{"compound": "monoclinic hafnium tin oxide HfSnO4", "space_group": "P2/c, monoclinic", "method": "PBE0", "calculated bandgap [eV]": 6.01}
{"compound": "cubic erbium indium fluoride ErInF6", "space_group": "Fm-3m, cubic", "method": "r²SCAN+rVV10", "remark": "4f levels left out", "calculated bandgap [eV]": 6.75}